r2SCAN meta-GGA predicts that LiAlC2N4 (space group R-3m, no. 166) has a density ρ of 2.43 g cm⁻³ and a cohesive energy E_c of 5.52 eV/atom.
r2SCAN+rVV10 gives MoCsBr3 (space group P-6m2, no. 187) (remark: the magnetic order is undecided) a largest local moment of 0.70 μB, a saturation magnetic polarisation J_s of 0.00 T and a lowest energy among non-FM spin configurations, referenced to FM of 0.0 meV per magnetic atom.
DFT (PBE) gives VEu2Br6 (space group R-3, no. 148) a theoretical band-gap energy of 0.70 eV.
r2SCAN+rVV10 gives FeBrF (space group Cm, no. 8) a largest local moment of 3.31 μB, a saturation magnetic polarisation J_s of 0.82 T and a lowest energy among non-FM spin configurations, referenced to FM of 1 meV per magnetic atom.
r2SCAN meta-GGA predicts that Sc2Pb (space group P4/nmm) (remark: the magnetic order is undecided) has a largest local moment of 0.07 μB, a saturation magnetic polarisation J_s of 0.01 T, an absolute DOS spin polarization at E_F of 16 % and a lowest energy among non-FM spin configurations, referenced to FM of 1.2 meV per magnetic atom.
r2SCAN meta-GGA predicts that YTe2 (space group P4/nmm, no. 129) has a bulk modulus B of 62 GPa.
r2SCANh predicts that CuFe3O6 (space group Pc) has a band gap calculated with the r2SCANh hybrid functional of 1.55 eV and a ΔE_g (smallest vertical gap minus band gap, r²SCANh) of 0.03 eV.
r2SCAN+rVV10 predicts that CoSeBr2 (space group Fdd2) has a density ρ of 5.22 g cm⁻³ and a cohesive energy E_c of 3.02 eV/atom.
r2SCAN+rVV10 predicts that PdSe4Cl2 (space group I4mm, no. 107) has a magnetic moment of 0.00 μB/atom.
r2SCAN meta-GGA gives ReInO4 (space group I41/a, no. 88) an E_f of -1.58 eV/atom.
r2SCAN meta-GGA gives ZnPd2Mg (space group I4/mmm, no. 139) a density ρ of 8.56 g cm⁻³, a decomposition energy (negative if stable) of -11 meV/atom, a cohesive energy E_c of 3.51 eV/atom and a DOS at the Fermi level of 0.21 per eV per atom.
r2SCAN meta-GGA gives Co3Ni (space group Pm-3m) an E_f of -0.01 eV/atom.